First-principles data

compound  case  theory  remark  result
gas-phase reaction [AlMe2(OtBu)]2 → 2 AlMe2(OtBu)  -  a collision-limit estimate on ωB97M-V//PBE0-D3(BJ)  not checked against measurements  upper-bound log10 k(p→∞) at 200 °C, with k in s⁻¹ -6.9; upper-bound log10 k(p→∞) at 300 °C, with k in s⁻¹ -2.0; upper-bound log10 k(p→∞) at 400 °C, with k in s⁻¹ 1.4
the gas-phase reaction ScCp2(NH2) → ScCp2 + NH2  -  a collision-limit estimate on PBE0-D3(BJ)  not checked against measurements  upper-bound log10 k(p→∞) at 200 °C, with k in s⁻¹ -22.6; upper-bound log10 k(p→∞) at 300 °C, with k in s⁻¹ -15.5; upper-bound log10 k(p→∞) at 400 °C, with k in s⁻¹ -10.5
gas-phase reaction ZnCl2(NHMe2) → ZnCl2 + HNMe2  -  a collision-limit estimate on PBE0-D3(BJ)  not checked against measurements  upper-bound log10 k(p→∞) at 200 °C, with k in s⁻¹ 6.0; upper-bound log10 k(p→∞) at 300 °C, with k in s⁻¹ 8.0; upper-bound log10 k(p→∞) at 400 °C, with k in s⁻¹ 9.3
gas-phase reaction La(nPr)3 → La(nPr)2 + nPr  -  a collision-limit estimate on r2SCAN-D4//PBE0-D3(BJ)  not checked against measurements  upper-bound log10 k(p→∞) at 200 °C, with k in s⁻¹ -6.7; upper-bound log10 k(p→∞) at 300 °C, with k in s⁻¹ -1.9; upper-bound log10 k(p→∞) at 400 °C, with k in s⁻¹ 1.6
gas-phase reaction GaEt3(OMe2) → GaEt3 + Me2O  -  a collision-limit estimate on r2SCAN-D4//PBE0-D3(BJ)  not checked against measurements  upper-bound log10 k(p→∞) at 200 °C, with k in s⁻¹ 12.2
gas-phase reaction SiF3(OPh) → SiF3 + OPh  -  a collision-limit estimate on r2SCAN-D4//PBE0-D3(BJ)  not checked against measurements  upper-bound log10 k(p→∞) at 200 °C, with k in s⁻¹ -26.6; upper-bound log10 k(p→∞) at 300 °C, with k in s⁻¹ -18.5; upper-bound log10 k(p→∞) at 400 °C, with k in s⁻¹ -12.9
the gas-phase reaction ZrCl3(SMe) → ZrCl3 + SMe  -  a collision-limit estimate on r2SCAN-D4//PBE0-D3(BJ)  not checked against measurements  upper-bound log10 k(p→∞) at 200 °C, with k in s⁻¹ -19.7; upper-bound log10 k(p→∞) at 300 °C, with k in s⁻¹ -13.1; upper-bound log10 k(p→∞) at 400 °C, with k in s⁻¹ -8.5
gas-phase reaction GeCl3(NCO) → GeCl3 + NCO  -  a collision-limit estimate on r2SCAN-D4//PBE0-D3(BJ)  not checked against measurements  upper-bound log10 k(p→∞) at 200 °C, with k in s⁻¹ -21.1; upper-bound log10 k(p→∞) at 300 °C, with k in s⁻¹ -14.2; upper-bound log10 k(p→∞) at 400 °C, with k in s⁻¹ -9.4
gas-phase reaction Sn(allyl)Cl3 → SnCl3 + allyl  -  a collision-limit estimate on ωB97M(2)//PBE0-D3(BJ)  not checked against measurements  upper-bound log10 k(p→∞) at 200 °C, with k in s⁻¹ -6.5; upper-bound log10 k(p→∞) at 300 °C, with k in s⁻¹ -2.1; upper-bound log10 k(p→∞) at 400 °C, with k in s⁻¹ 1.0
gas-phase reaction HfEt → Hf + Et  -  a collision-limit estimate on CCSD(T)//PBE0-D3(BJ)  not checked against measurements; spin-orbit coupling is treated only roughly  upper-bound log10 k(p→∞) at 200 °C, with k in s⁻¹ -8.9; upper-bound log10 k(p→∞) at 300 °C, with k in s⁻¹ -4.5; upper-bound log10 k(p→∞) at 400 °C, with k in s⁻¹ -1.4
gas-phase reaction BH3(NCMe) → BH3 + MeCN  NCMe: acetonitrile  a collision-limit estimate on r2SCAN-D4//PBE0-D3(BJ)  not checked against measurements  upper-bound log10 k(p→∞) at 200 °C, with k in s⁻¹ 5.2; upper-bound log10 k(p→∞) at 300 °C, with k in s⁻¹ 7.3; upper-bound log10 k(p→∞) at 400 °C, with k in s⁻¹ 8.7
gas-phase reaction [W(NH2)5]2 → 2 W(NH2)5  -  a collision-limit estimate on ωB97M-V//PBE0-D3(BJ)  not checked against measurements; spin-contaminated; a ground state's spin is unsure; at the collision or kT/h limit  upper-bound log10 k(p→∞) at 200 °C, with k in s⁻¹ 13.0
the gas-phase reaction Ti(NMe2)3(OSiH3) → Ti(NMe2)3 + OSiH3  -  a collision-limit estimate on ωB97M-V//PBE0-D3(BJ)  not checked against measurements; unsure, as CCSD(T) disagrees  upper-bound log10 k(p→∞) at 200 °C, with k in s⁻¹ -37.3; upper-bound log10 k(p→∞) at 300 °C, with k in s⁻¹ -27.5; upper-bound log10 k(p→∞) at 400 °C, with k in s⁻¹ -20.6
gas-phase reaction [GeF2]2 → 2 GeF2  -  a collision-limit estimate on ωB97M-V//PBE0-D3(BJ)  not checked against measurements  upper-bound log10 k(p→∞) at 200 °C, with k in s⁻¹ 7.7; upper-bound log10 k(p→∞) at 300 °C, with k in s⁻¹ 9.5; upper-bound log10 k(p→∞) at 400 °C, with k in s⁻¹ 10.7
gas-phase reaction GeMe2(NMe2)2 → GeMe(NMe2)2 + Me  -  a collision-limit estimate on ωB97M(2)//PBE0-D3(BJ)  not checked against measurements  upper-bound log10 k(p→∞) at 200 °C, with k in s⁻¹ -17.5; upper-bound log10 k(p→∞) at 300 °C, with k in s⁻¹ -11.2; upper-bound log10 k(p→∞) at 400 °C, with k in s⁻¹ -6.7
gas-phase reaction [InCl2(NEt2)]2 → 2 InCl2(NEt2)  -  a collision-limit estimate on ωB97M-V//PBE0-D3(BJ)  not checked against measurements  upper-bound log10 k(p→∞) at 200 °C, with k in s⁻¹ -6.3; upper-bound log10 k(p→∞) at 300 °C, with k in s⁻¹ -1.4; upper-bound log10 k(p→∞) at 400 °C, with k in s⁻¹ 2.0
gas-phase reaction AsH2(NH2) → AsH2 + NH2  -  a collision-limit estimate on ωB97M(2)//PBE0-D3(BJ)  not checked against measurements  upper-bound log10 k(p→∞) at 200 °C, with k in s⁻¹ -12.6; upper-bound log10 k(p→∞) at 300 °C, with k in s⁻¹ -7.4; upper-bound log10 k(p→∞) at 400 °C, with k in s⁻¹ -3.7
gas-phase reaction Zn(nacnac)2 → Zn(nacnac) + nacnac  nacnac: N,N'-dimethyl-2,4-pentanediiminato  a collision-limit estimate on PBE0-D3(BJ)  not checked against measurements  upper-bound log10 k(p→∞) at 200 °C, with k in s⁻¹ -22.0; upper-bound log10 k(p→∞) at 300 °C, with k in s⁻¹ -14.4; upper-bound log10 k(p→∞) at 400 °C, with k in s⁻¹ -9.0
gas-phase reaction AuCl(C2Me2) → AuCl + butyne  C2Me2: 2-butyne, butyne: 2-butyne  a collision-limit estimate on ωB97M-V//PBE0-D3(BJ)  not checked against measurements  upper-bound log10 k(p→∞) at 200 °C, with k in s⁻¹ -3.3; upper-bound log10 k(p→∞) at 300 °C, with k in s⁻¹ 0.3; upper-bound log10 k(p→∞) at 400 °C, with k in s⁻¹ 2.8
the gas-phase reaction NH3 → NH2 + H  -  a collision-limit estimate on ωB97M-V//PBE0-D3(BJ)  not checked against measurements  upper-bound log10 k(p→∞) at 200 °C, with k in s⁻¹ -32.7; upper-bound log10 k(p→∞) at 300 °C, with k in s⁻¹ -24.0; upper-bound log10 k(p→∞) at 400 °C, with k in s⁻¹ -17.9
gas-phase reaction AlMe3(SMe2) → AlMe3 + Me2S  -  a collision-limit estimate on r2SCAN-D4//PBE0-D3(BJ)  not checked against measurements  upper-bound log10 k(p→∞) at 200 °C, with k in s⁻¹ 9.6; upper-bound log10 k(p→∞) at 300 °C, with k in s⁻¹ 10.9; upper-bound log10 k(p→∞) at 400 °C, with k in s⁻¹ 11.9
gas-phase reaction SiMe3(dmae) → SiMe3 + dmae  dmae: 2-dimethylaminoethoxo  a collision-limit estimate on CCSD(T)//PBE0-D3(BJ)  not checked against measurements  upper-bound log10 k(p→∞) at 200 °C, with k in s⁻¹ -34.8; upper-bound log10 k(p→∞) at 300 °C, with k in s⁻¹ -25.2; upper-bound log10 k(p→∞) at 400 °C, with k in s⁻¹ -18.4
gas-phase reaction GaPh3 → GaPh2 + Ph  -  a collision-limit estimate on ωB97M(2)//PBE0-D3(BJ)  not checked against measurements  upper-bound log10 k(p→∞) at 200 °C, with k in s⁻¹ -21.1; upper-bound log10 k(p→∞) at 300 °C, with k in s⁻¹ -13.8; upper-bound log10 k(p→∞) at 400 °C, with k in s⁻¹ -8.7
gas-phase reaction GaH3(OMe2) → GaH3 + Me2O  -  a collision-limit estimate on CCSD(T)//PBE0-D3(BJ)  not checked against measurements  upper-bound log10 k(p→∞) at 200 °C, with k in s⁻¹ 9.2; upper-bound log10 k(p→∞) at 300 °C, with k in s⁻¹ 10.4; upper-bound log10 k(p→∞) at 400 °C, with k in s⁻¹ 11.3
gas-phase reaction CH2F2 → CHF2 + H  -  a collision-limit estimate on ωB97M(2)//PBE0-D3(BJ)  not checked against measurements  upper-bound log10 k(p→∞) at 200 °C, with k in s⁻¹ -29.6; upper-bound log10 k(p→∞) at 300 °C, with k in s⁻¹ -21.4; upper-bound log10 k(p→∞) at 400 °C, with k in s⁻¹ -15.7
gas-phase reaction Ru(CO)4(OH2) → Ru(CO)3(OH2) + CO  -  a collision-limit estimate on CCSD(T)//PBE0-D3(BJ)  not checked against measurements  upper-bound log10 k(p→∞) at 200 °C, with k in s⁻¹ 7.7; upper-bound log10 k(p→∞) at 300 °C, with k in s⁻¹ 9.5; upper-bound log10 k(p→∞) at 400 °C, with k in s⁻¹ 10.7
gas-phase reaction PdCl2(PMe3)2 → PdCl2(PMe3) + PMe3  -  a collision-limit estimate on CCSD(T)//PBE0-D3(BJ)  not checked against measurements  upper-bound log10 k(p→∞) at 200 °C, with k in s⁻¹ -0.1; upper-bound log10 k(p→∞) at 300 °C, with k in s⁻¹ 3.3; upper-bound log10 k(p→∞) at 400 °C, with k in s⁻¹ 5.6
gas-phase reaction Fe(hfac)2 → Fe(hfac) + hfac  hfac: hexafluoroacetylacetonato  a collision-limit estimate on ωB97M(2)//PBE0-D3(BJ)  not checked against measurements; a ground state's spin is unsure  upper-bound log10 k(p→∞) at 200 °C, with k in s⁻¹ -33.7; upper-bound log10 k(p→∞) at 300 °C, with k in s⁻¹ -24.0; upper-bound log10 k(p→∞) at 400 °C, with k in s⁻¹ -17.2
gas-phase reaction WCl5(SMe) → WCl5 + SMe  -  a collision-limit estimate on CCSD(T)//PBE0-D3(BJ)  not checked against measurements; spin-orbit coupling is treated only roughly  upper-bound log10 k(p→∞) at 200 °C, with k in s⁻¹ 2.8; upper-bound log10 k(p→∞) at 300 °C, with k in s⁻¹ 5.5; upper-bound log10 k(p→∞) at 400 °C, with k in s⁻¹ 7.4
gas-phase reaction GaCl3(thf) → GaCl3 + THF  thf: tetrahydrofuran  a collision-limit estimate on r2SCAN-D4//PBE0-D3(BJ)  not checked against measurements  upper-bound log10 k(p→∞) at 200 °C, with k in s⁻¹ 5.4; upper-bound log10 k(p→∞) at 300 °C, with k in s⁻¹ 7.7; upper-bound log10 k(p→∞) at 400 °C, with k in s⁻¹ 9.2
the gas-phase reaction Y(OtBu)3 → Y(OtBu)2 + OtBu  -  a collision-limit estimate on r2SCAN-D4//PBE0-D3(BJ)  not checked against measurements  upper-bound log10 k(p→∞) at 200 °C, with k in s⁻¹ -29.9; upper-bound log10 k(p→∞) at 300 °C, with k in s⁻¹ -21.3; upper-bound log10 k(p→∞) at 400 °C, with k in s⁻¹ -15.3
gas-phase reaction Si(NMe2)3(SH) → Si(NMe2)3 + SH  -  a collision-limit estimate on ωB97M-V//PBE0-D3(BJ)  not checked against measurements  upper-bound log10 k(p→∞) at 200 °C, with k in s⁻¹ -26.3; upper-bound log10 k(p→∞) at 300 °C, with k in s⁻¹ -18.5; upper-bound log10 k(p→∞) at 400 °C, with k in s⁻¹ -13.1